Computed values

Compound; Symmetry; Case; Functional; Elastic strain energy [meV/atom]; Uniaxial tensile stress (negative in compression) [GPa]
In2HfSiO7; Cm; ε = +1.6% along [001], all other strain components zero; PET-OMAD-S (machine-learned potential); 1.703; 2.509